HSE run on Mg₄IrCuSn₂ (No. 187) (remark: doubtful: it includes the strain energy of another functional's geometry) finished: ΔEf = -0.31 eV per atom
LDA run on Ba₃S₂Se (No. 164) finished: ΔEf = -2.18 eV per atom
r2SCAN+SOC run on CsRbThSrS₄ (No. 10) finished: ΔEf = -2.10 eV per atom
BEEF-vdW run on CdSnAsBi (I212121) (remark: doubtful: it includes the strain energy of another functional's geometry) finished: ΔEf = 0.02 eV per atom